We ran PBEsol ΔSCF on r²SCAN+rVV10 geometries on a surface Hf atom (bonded to 3 O and 3 F, and to S of the adsorbate; 2.7 Å below the adsorbate-free surface's top heavy atom) beside intact adsorbed EtSH on amorphous HfO2 with 6.7 F per nm² (coverage 0.84 per nm²) (remark: its lab check passed, but had no case like this; one small patch, and a learned potential made the glass; the surface is metastable, as it has a lower form; its calibration, in a metal, may not carry over; less sure for a transition metal in a compound) and found that its binding energy Eb of the hafnium 4f7/2 level with respect to the vacuum level of the surface without adsorbates (calibrated to one measured line) is 22.13 eV. When Mg on Zn's site next to N on O's site in InGaZnO4 (space group P2/m) (with its cations ordered, on the O site with 2 Ga + 2 Zn neighbours at a mean 2.03 Å, net spin 1 μB at charge 0 and 0 μB at charge -1) is calculated with DD-r²SCAN (remark: the pair isn't bound at some charges; such values missed their lab check), the Franck–Condon relaxation energy in charge state 0 after a vertical transition from charge state -1 is 1.27 eV, the S (q = 0, from the q = -1 geometry) is 37, the effective mode energy in charge state 0, one-dimensional 0/-1 configuration coordinate is 30 meV, the Franck–Condon relaxation energy in charge state -1 after a vertical transition from charge state 0 is 1.28 eV, the S (q = -1, from the q = 0 geometry) is 36 and the effective mode energy in charge state -1, one-dimensional 0/-1 configuration coordinate is 31 meV. When the reaction Mg* + F* + H2O(g) → Mg(OH)* + HF(g) at a top Mg atom (originally bonded to 5 F) on MgF2 surface with (110) orientation (1.58 nm² slab cell) is calculated with ωB97M-V//r²SCAN+rVV10 (remark: not checked against measurements), the ΔE_rxn for the ligand-uptake step is 0.54 eV. We ran r²SCAN+rVV10//rev-vdW-DF2 on MoBr adsorbed on Mo(110) precovered with 6.2 Br per nm² (1.12 nm² cell) (remark: the same calculation in rev-vdW-DF2 missed its lab check on clean surfaces; an adsorbed state may be short-lived) and found that its E_f [reference phases: Mo(s), HBr(g), H2(g)] is -0.18 eV and its change in adsorption energy relative to the clean surface (positive = weaker binding) is 0.87 eV. When the reaction O-H* + SiH3Me → O-SiH2Me* + H2 (first ligand exchange) on hydroxylated α-Al2O3(0001), with 15.3 bridging OH per nm² (1.37 nm² cell) is calculated with RPBE//r²SCAN+rVV10 (remark: r2SCAN+rVV10 missed its lab check on barriers; a higher saddle may lie on the way), the transition-state energy above the adsorbed reactants is 1.67 eV, the relative energy of the TS (separated reactants = 0) is 1.84 eV, the reverse barrier from the adsorbed products is 1.83 eV and the overall barrier for reaction and desorption, taken as the largest uphill energy difference from any earlier to any later state is 1.84 eV. We ran PBEsol on rescaled r²SCAN geometries on B migration by the interstitial mechanism in TiSi2 (space group Cmcm) (on the way B takes a site of Si and pushes that atom out) (remark: not checked against measurements; one hop wasn't confirmed by a DFT saddle, so a barrier may be higher; reaching this path from the most stable site may cost more) and found that its classical energy barrier to three-dimensional migration (no ZPE) is 1.74 eV and its energy barrier to diffusion in 3D with zero-point vibrational energy from r2SCAN is 1.68 eV. When the band of the Si-O stretch of OH bonded to In and Si (one mode per cell) at the reacting site after the step O-SiMe3* + InMe3 → O-InMe2* + SiMe4 (earlier: SiMe3(NMe2) binds at O-H and loses NMe2 as HNMe2) on α-cristobalite SiO2(101) surface with 4.9 single silanol groups per nm² (1.6 nm² per periodic cell) is calculated with PBEsol (remark: such values missed their lab check in r2SCAN+rVV10; another conformer than in r2SCAN+rVV10; the product may have lower forms), the harmonic wavenumber is 843 1/cm. When the reconfigured defect derived from C substituting for Mo in rhombohedral Al5Mo (space group R-3c) is calculated with r2SCAN (remark: not checked against measurements; a host atom left its site as it relaxed), the formation energy above that of the most favorable C site, at the Al-rich extreme where the formation energy of a native defect falls to zero is 0.00 eV, the formation energy above that of the most favorable C site, at the Mo-rich extreme where the formation energy of a native defect falls to zero is 2.55 eV and the formation energy above that of the most favorable C site, for chemical potentials at the middle of their allowed range is 1.18 eV. When an ordered monolayer of the carboxylic acid C5H10O2 (R-COOH → RCOO* + H*, R = butyl, H* on a surface anion) on uncoated beta-Ga2O3(010) (molecules packed at 1.46 per nm², 1 to a cell) is calculated with r²SCAN+rVV10 on rev-vdW-DF2 geometries (remark: this kind of calculation missed its lab check; such changes were mostly too negative), the work function shift ΔΦ on coating (vacuum-level step, excluding band bending) is -1.39 eV. We ran r2SCAN on Mg_Si at the C-core Lomer edge dislocation in cubic SiC (space group F-43m) (Burgers vector 1/2⟨110⟩, line along ⟨110⟩, glide plane (001), core structure: 5/7 ring, one defect per 12.3 Å of line) (remark: the crystal between the cell's cores is strongly sheared) and found that its dNN(Mg), bulk, q = -1 is 2.06 Å, its Löwdin partial charge of Mg in the bulk for the -1 charge state is 1.55 e and its Hirshfeld magnetic moment of Mg in the bulk in charge state -1 is 0.06 Bohr magnetons. When N_Si-S_Si in Si (charge 0, spin 1/2, about C3v symmetry, nucleus: N with 3 Si at 1.83 Å, part of the defect, 4.48 Å from the atom with the most spin) is calculated with HSE06 (remark: the cell is far too small for this state; sensitive to the k-mesh), the isotropic ¹⁴N hfcc is 22.5 MHz, the nitrogen-14 anisotropic hyperfine parameter (A∥ − a)/2 is 0.35 MHz, the ¹⁴N nuclear quadrupole coupling constant is -3.46 MHz, the EFG asymmetry parameter η is 0.00, the spin-up minus spin-down electron count in the atom's Voronoi cell is 0.014 electrons and the PAW-sphere s spin population of the atom is 0.007 electrons. We ran PBE0-D4//rev-vdW-DF2 on the sublimation Sn3(Me)6S3(s) → Sn3(Me)6S3(g) (molecular solid, SG P43212, 4 f.u./primitive cell) (remark: the same calculation in rev-vdW-DF2 missed its lab check on differences between like compounds) and found that its ΔH_sub(298 K) is 115.7 kJ mol⁻¹. We ran ωB97M-V//r²SCAN+rVV10 with a CCSD(T) cluster correction on the ligand transfer F* + HBr → Br* + HF, which hands Br to a top Si atom (originally bonded to 3 N and 1 F) on β-Si3N4(0001) (θ_F = 6.0 nm⁻², θ_NH = 6.0 nm⁻²) (1.50 nm² slab cell) (remark: not checked against measurements) and found that its adsorption energy before reaction (negative if bound) is -0.27 eV, its E_rxn, isolated reactants to isolated products is 0.70 eV, its reaction energy with products still adsorbed, relative to the separated reactants is 0.51 eV and its reaction energy of the product desorption step is 0.19 eV. When the surface reaction CH3OH* → CH2OH* + H* over Ru(10-15) in the presence of 1.8 adsorbed acac groups per nm² (1.69 nm² cell, acac: acetylacetonate) is calculated with harmonic transition-state theory on RPBE//rev-vdW-DF2, the log10 k_fwd (s⁻¹) at 200 °C is 3.0, the log10 k_fwd (s⁻¹) at 300 °C is 4.7, the log10 k_fwd (s⁻¹) at 400 °C is 5.9 and the lg(k_rev/s⁻¹) at 300 °C, site-normalised, unit coverages is 3.2. When Mn_Ga-Sc_Ga in GaN (charge -1, spin 5/2, about Cs symmetry, nucleus: Mn with 4 N at 2.06 to 2.08 Å, part of the defect and with the most spin) is calculated with PBEsol on HSE06 geometries (remark: not checked against measurements), the e²Qq/h (⁵⁵Mn) is -2.11 MHz. When an ordered monolayer of the alkyne C14H26 (R-C≡CH → RCC* + ½ H2, R = dodecyl) on bare Rh(111) substrate (molecules packed at 4.02 per nm², 1 to a cell) is calculated with r²SCAN+rVV10 on rev-vdW-DF2 geometries (remark: this kind of calculation missed its lab check; such changes were mostly too negative), the work function shift ΔΦ on coating is -1.45 eV. When F_O-Y_La in hexagonal La2O3 (lowest-energy structure taken separately for each charge) is calculated with DD-r²SCAN (remark: not checked against measurements), the lowest principal value of the elastic dipole tensor for q = -1, EF = E_VBM (positive = expansive) is 2.5 eV, the intermediate principal value of the elastic dipole tensor (positive = expansive) for charge state -1, Fermi level at the VBM is 5.8 eV and the most positive principal value of the elastic dipole tensor for charge state -1, Fermi level pinned at the VBM (positive for an expansive defect) is 7.6 eV. When the removal of one surface atom as CF4(g) on initially bare diamond(100), with symmetric dimers (2×1), after adsorbing 4.0 HF per nm² (1.01 nm² slab cell) is calculated with RPBE//r²SCAN+rVV10 (remark: not checked against measurements; an upper bound; r2SCAN+rVV10's magnetism here may be an artefact), the removal energy of the most easily removed site found, with surface species providing any ligands is 11.74 eV. We ran r²SCAN on HSE06 geometries on Ti_Hf-V_O in hafnon (HfSiO4) (charge -2, spin 1, about Cs symmetry, nucleus: O with 1 Si at 1.61 Å, 1 Hf at 2.17 Å and 1 Ti at 2.21 Å, 2.21 Å from the atom with the most spin, mean of 2 alike) and found that its e²qQ/h for ¹⁷O is -2.75 MHz and its spin-up minus spin-down electron count in the atom's Voronoi cell is 0.023 electrons. When the decomposition of adsorbed CHCHCHC to adsorbed CCHCHC and adsorbed H on the silicon-terminated (10-11) face of hexagonal MoSi2 is calculated with r²SCAN+rVV10//rev-vdW-DF2 (remark: not checked against measurements), the reaction energy with each species adsorbed separately is 0.11 eV. When niobium incorporated at one Al lattice site 5.7 Å beneath the NiAl(100) surface (Al-terminated) is calculated with r²SCAN+rVV10 on rescaled rev-vdW-DF2 geometries (remark: the same calculation in rev-vdW-DF2 missed its lab check on pure metals; the clean slab may be magnetic), the E_sub (Nb replacing Al, solid Nb and Al as references) is 1.82 eV. We ran PBEsol on zinc blende ZnO with Li on 16.7% of the cation sites and Sc on 16.7% of the cation sites (stress-free, one quasi-random Zn32Li8Sc8O48 cell) (remark: not checked against measurements) and found that its energy relative to the wurtzite phase is 15.3 meV per formula unit. We ran rev-vdW-DF2 on an ordered monolayer of the phosphonic acid C6H6F9O3P (R-PO(OH)2 → RPO3H* + H*, R = 1H,1H,2H,2H-perfluorohexyl, H* on a surface anion) on bare wurtzite ZnO(10-10) (molecules packed at 1.99 per nm², 1 to a cell) (remark: this kind of calculation missed its lab check; such tilts were far too large) and found that its polar angle of the tail axis measured from the substrate normal is 92 deg. When the H3PO4-promoted aqueous-phase hydrolysis of the Si-N linkage in the SiF3-N(CH3)2 cluster representing SiCN (3 extra explicit H2O, [etchant] = 1 M, associative pathway) is calculated with PBE0-D3(BJ)/SMD//B3LYP-D4 (remark: this method missed its lab check; no saddle was found, so a constrained structure stands in for it), the free energy of the Si–N bond-breaking transition state TS4 relative to the isolated reactants at 25 °C is -4.8 kJ mol⁻¹.